DFT results

At the PET-OMat-S (machine-learned potential) level, GeZrCSn (space group P3m1) shows a formation energy of 0.4 eV per atom.